Calculated properties

According to LAK on r2SCAN geometries, an O atom (bonded to 2 In and 1 Zn; 3.55 Å from the defect) at an O vacancy (charge 0; the missing O was bonded to 2 In and 2 Zn; nearest metals Zn at 1.7 Å, In at 1.8 Å, In at 2.1 Å, Zn at 2.3 Å and Zn at 3.0 Å) in In-Zn-O in the amorphous phase (In:Zn at. ratio 1:1) (remark: such values missed their lab check; a learned potential made the glass) has a quadrupole coupling C_Q of ¹⁷O of 4.35 MHz.
At the HSE06 on r2SCAN geometries level, an O atom (bonded to 4 In; 3.91 Å from the defect) at interstitial H (charge -1; as H on metal; nearest metals In at 1.8 Å, In at 2.2 Å, In at 2.8 Å, Ga at 3.6 Å and In at 3.6 Å) in amorphous In-Ga-Zn-O (In:Ga:Zn = 3:1:1) (remark: such values missed their lab check; a learned potential made the glass; the structure isn't a minimum in HSE06; usually not the lowest form at this charge; includes a lasting rearrangement of the glass) shows a quadrupole coupling C_Q of ¹⁷O of 3.47 MHz.
At the r2SCAN level, an O atom (bonded to 1 In, 1 Ga and 2 Zn; 2.82 Å from the defect) at an O vacancy with one H 2.0 Å away (charge -1; as H on metal; the missing O was bonded to 1 In, 1 Ga and 1 Zn; the metals nearest to the vacant site are Zn at 1.6 Å, Ga at 1.7 Å, In at 2.3 Å, Zn at 3.4 Å and In at 3.4 Å) in amorphous In-Ga-Zn-O (In:Ga:Zn = 5:1:6) (remark: such values missed their lab check; a learned potential made the glass; it may ionize in a larger cell; metals trap two of the electrons, and in HSE06 such forms are almost never as stable as charge +1) shows a quadrupole coupling C_Q of ¹⁷O of 2.23 MHz and a field-gradient asymmetry η of 0.42.
At the r2SCAN level, an O atom (bonded to 4 In; 2.62 Å from the defect) at an O vacancy (charge +2; the missing O was bonded to 2 In and 2 Zn; nearest metals In at 2.4 Å, In at 2.4 Å, Zn at 2.5 Å, Zn at 2.5 Å and Zn at 2.8 Å) in In-Zn-O in the amorphous phase (In:Zn at. ratio 1:2) (remark: such values missed their lab check; a learned potential made the glass; includes a lasting rearrangement of the glass) shows a quadrupole coupling C_Q of ¹⁷O of 2.31 MHz and a field-gradient asymmetry η of 0.48.
At the HSE06 on r2SCAN geometries level, an O atom (bonded to 2 In and 1 Ga at 1.84 to 2.12 Å) in amorphous In-Ga oxide (In:Ga = 1:2) (defect-free, quenched sample 3) (remark: such values missed their lab check; a learned potential made the glass) shows a quadrupole coupling C_Q of ¹⁷O of 4.60 MHz.
According to r2SCAN, an O atom (bonded to 3 In and 1 Ga; 2.94 Å from the defect) at an O vacancy holding two H (charge 0; as two H on metals; the missing O was bonded to 3 In and 1 Ga; nearest metals Ga at 1.8 Å, In at 2.3 Å, In at 2.4 Å, In at 2.5 Å and In at 3.6 Å) in amorphous In-Ga-Zn-O (In:Ga:Zn = 10:1:1) (remark: such values missed their lab check; a learned potential made the glass; includes a lasting rearrangement of the glass) has a quadrupole coupling C_Q of ¹⁷O of -2.55 MHz and a field-gradient asymmetry η of 0.30.
At the LAK on r2SCAN geometries level, an O atom (bonded to 2 In and 1 Ga; 3.98 Å from the defect) at an O vacancy holding one H (charge -1; as H on metal; the missing O was bonded to 3 In and 1 Ga; nearest metals Ga at 1.8 Å, In at 2.2 Å, In at 2.4 Å, In at 2.5 Å and Ga at 3.4 Å) in amorphous In-Ga-Zn-O (In:Ga:Zn = 2:1:2) (remark: such values missed their lab check; a learned potential made the glass; it may ionize in a larger cell; metals trap two of the electrons, and in HSE06 such forms are almost never as stable as charge +1) shows a quadrupole coupling C_Q of ¹⁷O of 5.57 MHz.
According to r2SCAN, an O atom (bonded to 2 In and 2 Zn; 2.90 Å from the defect) at an O vacancy with one H 2.5 Å away (charge -1; as H on metal; the missing O was bonded to 2 In, 1 Ga and 1 Zn; the metals nearest to the vacant site are In at 1.8 Å, In at 1.9 Å, In at 2.7 Å, In at 3.3 Å and Ga at 3.6 Å) in amorphous In-Ga-Zn-O (In:Ga:Zn = 5:1:3) (remark: such values missed their lab check; a learned potential made the glass; it may ionize in a larger cell; metals trap two of the electrons, and in HSE06 such forms are almost never as stable as charge +1) has a quadrupole coupling C_Q of ¹⁷O of -1.83 MHz and a field-gradient asymmetry η of 0.89.
At the LAK on r2SCAN geometries level, an O atom (bonded to 3 Ga; 2.82 Å from the defect) at an O vacancy holding one H (charge -1; as H on metal; the missing O was bonded to 3 Ga; nearest metals Ga at 1.6 Å, Ga at 1.7 Å, Ga at 2.1 Å, Ga at 3.2 Å and Ga at 3.6 Å) in Ga-Zn-O in the amorphous phase (Ga:Zn at. ratio 5:1) (remark: such values missed their lab check; a learned potential made the glass; metals trap two of the electrons) shows a quadrupole coupling C_Q of ¹⁷O of 5.79 MHz.
At the r2SCAN level, an O atom (bonded to 3 Ga at 1.85 to 1.93 Å) in amorphous In-Ga-Zn-O (In:Ga:Zn = 1:3:6) (melt-quench model no. 7, without defects) (remark: such values missed their lab check; a learned potential made the glass) shows a quadrupole coupling C_Q of ¹⁷O of 5.48 MHz and a field-gradient asymmetry η of 0.37.
According to r2SCAN, an O atom (bonded to 2 In, 1 Ga and 1 Zn; 2.74 Å from the defect) at an O vacancy holding one H (charge +1; as H on metal; the missing O was bonded to 1 In and 2 Ga; nearest metals Ga at 1.7 Å, Ga at 2.2 Å, In at 2.3 Å, In at 3.0 Å and Zn at 3.4 Å) in amorphous In-Ga-Zn-O (In:Ga:Zn = 2:1:1) (remark: such values missed their lab check; a learned potential made the glass) has a quadrupole coupling C_Q of ¹⁷O of -1.93 MHz and a field-gradient asymmetry η of 0.71.
According to LAK on r2SCAN geometries, an O atom (bonded to 2 In and 1 Ga; 2.86 Å from the defect) at an O vacancy (charge 0; the missing O was bonded to 4 In; nearest metals In at 1.7 Å, In at 2.3 Å, In at 2.6 Å, In at 2.7 Å and Ga at 2.9 Å) in In-Ga-O in the amorphous phase (In:Ga at. ratio 3:1) (remark: such values missed their lab check; a learned potential made the glass; it may ionize in a larger cell) has a quadrupole coupling C_Q of ¹⁷O of 5.43 MHz.
According to HSE06 on r2SCAN geometries, an O atom (of a hydroxyl; neighbours In at 2.14 Å (which has 5 O), In at 2.27 Å (6 O), In at 2.42 Å (6 O); H at 1.015 Å; 1.02 Å from the defect) at interstitial H (charge +1; as a hydroxyl; nearest metals In at 2.5 Å, In at 2.6 Å, In at 2.7 Å, In at 2.8 Å and In at 2.9 Å) in amorphous In2O3 (remark: such values missed their lab check; a learned potential made the glass) has a quadrupole coupling C_Q of ¹⁷O of -3.52 MHz and a field-gradient asymmetry η of 0.35.
At the LAK on r2SCAN geometries level, an O atom (bonded to 1 Ga and 3 Zn; to 1 Ga and 2 Zn without the defect; 2.88 Å from the defect) at an O vacancy with one H 2.8 Å away (charge -1; as H on metal; the missing O was bonded to 2 In, 1 Ga and 1 Zn; the metals nearest to the vacant site are In at 1.5 Å, In at 2.1 Å, Zn at 2.2 Å, Ga at 2.2 Å and Ga at 3.4 Å) in amorphous In-Ga-Zn-O (In:Ga:Zn = 3:1:2) (remark: such values missed their lab check; a learned potential made the glass; metals trap two of the electrons, and in HSE06 such forms are almost never as stable as charge +1) shows a quadrupole coupling C_Q of ¹⁷O of -3.38 MHz.
According to r2SCAN, an O atom (bonded to 2 In and 2 Zn; 3.45 Å from the defect) at an O vacancy (charge +2; the missing O was bonded to 3 In and 1 Zn; nearest metals In at 2.3 Å, Zn at 2.4 Å, In at 2.7 Å, In at 2.8 Å and In at 3.0 Å) in amorphous In-Zn oxide (In:Zn = 2:1) (remark: such values missed their lab check; a learned potential made the glass; includes a lasting rearrangement of the glass) has a quadrupole coupling C_Q of ¹⁷O of -2.61 MHz and a field-gradient asymmetry η of 0.53.
At the HSE06 on r2SCAN geometries level, an O atom (bonded to 4 In; 2.71 Å from the defect) at an O vacancy holding two H (charge 0; as two H on metals; the missing O was bonded to 3 In; nearest metals In at 1.8 Å, In at 2.3 Å, In at 2.4 Å, In at 3.1 Å and In at 3.3 Å) in In-Zn-O in the amorphous phase (In:Zn at. ratio 5:1) (remark: such values missed their lab check; a learned potential made the glass) shows a quadrupole coupling C_Q of ¹⁷O of 2.69 MHz.
At the r2SCAN level, an O atom (bonded to 2 In and 1 Zn; 3.43 Å from the defect) at an O vacancy (charge 0; the missing O was bonded to 2 In and 2 Zn; nearest metals Zn at 1.6 Å, In at 1.9 Å, In at 2.4 Å, Zn at 2.6 Å and Ga at 3.3 Å) in amorphous In-Ga-Zn-O (In:Ga:Zn = 1:1:2) (remark: such values missed their lab check; a learned potential made the glass) shows a quadrupole coupling C_Q of ¹⁷O of 4.03 MHz and a field-gradient asymmetry η of 0.78.
According to HSE06 on r2SCAN geometries, an O atom (bonded to 3 In; 3.09 Å from the defect) at interstitial H (charge -1; as a hydroxyl; nearest metals Ga at 2.4 Å, Ga at 2.6 Å, Ga at 2.6 Å, In at 2.7 Å and In at 3.4 Å) in In-Ga-O in the amorphous phase (In:Ga at. ratio 1:1) (remark: such values missed their lab check; a learned potential made the glass; metals trap two of the electrons, and in HSE06 such forms are almost never as stable as charge +1) has a quadrupole coupling C_Q of ¹⁷O of 4.38 MHz.
At the LAK on r2SCAN geometries level, an O atom (bonded to 1 Ga and 2 Zn; 2.96 Å from the defect) at interstitial H (charge -1; as a hydroxyl; nearest metals Ga at 2.4 Å, Zn at 2.5 Å, Ga at 2.7 Å, Zn at 2.8 Å and Ga at 2.9 Å) in Ga-Zn-O in the amorphous phase (Ga:Zn at. ratio 2:1) (remark: such values missed their lab check; a learned potential made the glass; metals trap two of the electrons; includes a lasting rearrangement of the glass) shows a quadrupole coupling C_Q of ¹⁷O of 5.20 MHz.
At the r2SCAN level, an O atom (bonded to 2 In and 1 Ga at 1.86 to 2.31 Å) in melt-quenched amorphous InGaZnO4 (quench rate 3 K/ps) (melt-quench model no. 6, without defects) (remark: such values missed their lab check; a learned potential made the glass) shows a quadrupole coupling C_Q of ¹⁷O of -2.93 MHz and a field-gradient asymmetry η of 0.85.
According to r2SCAN, an O atom (bonded to 1 In and 2 Ga at 1.86 to 2.25 Å) in amorphous In-Ga-Zn-O (In:Ga:Zn = 1:2:1) (melt-quench model no. 7, without defects) (remark: such values missed their lab check; a learned potential made the glass) has a quadrupole coupling C_Q of ¹⁷O of 5.66 MHz and a field-gradient asymmetry η of 0.51.
According to LAK on r2SCAN geometries, an O atom (bonded to 2 Ga and 1 Zn; 3.49 Å from the defect) at an O vacancy holding one H (charge -1; as H on metal; the missing O was bonded to 1 Ga and 3 Zn; nearest metals Zn at 1.6 Å, Zn at 2.2 Å, Zn at 2.2 Å, Ga at 2.3 Å and Zn at 3.3 Å) in Ga-Zn-O in the amorphous phase (Ga:Zn at. ratio 1:5) (remark: such values missed their lab check; a learned potential made the glass; it may ionize in a larger cell; metals trap two of the electrons, and in HSE06 such forms are almost never as stable as charge +1) has a quadrupole coupling C_Q of ¹⁷O of 4.35 MHz.
According to HSE06 on r2SCAN geometries, an O atom (bonded to 2 In and 1 Zn; to 2 In and 2 Zn without the defect; 2.91 Å from the defect) at an O vacancy holding two H (charge +2; as one H on metal and a hydroxyl; the missing O was bonded to 4 Zn; nearest metals Zn at 1.7 Å, Zn at 2.0 Å, Zn at 2.2 Å, Zn at 2.6 Å and In at 3.1 Å) in In-Zn-O in the amorphous phase (In:Zn at. ratio 1:5) (remark: such values missed their lab check; a learned potential made the glass; includes a lasting rearrangement of the glass) has a quadrupole coupling C_Q of ¹⁷O of 2.83 MHz.
According to r2SCAN, an O atom (bonded to 2 In and 2 Ga; 2.93 Å from the defect) at an O vacancy holding one H (charge +1; as H on metal; the missing O was bonded to 4 In; nearest metals In at 2.2 Å, In at 2.2 Å, In at 2.5 Å, In at 2.6 Å and Ga at 3.6 Å) in amorphous In-Ga oxide (In:Ga = 2:1) (remark: such values missed their lab check; a learned potential made the glass) has a quadrupole coupling C_Q of ¹⁷O of 3.28 MHz and a field-gradient asymmetry η of 0.54.